First-principles data

Q: What does r2SCAN give for AgV2S4 [C2/m]?
A: The local magnetic moment on V is 1.42 Bohr magnetons.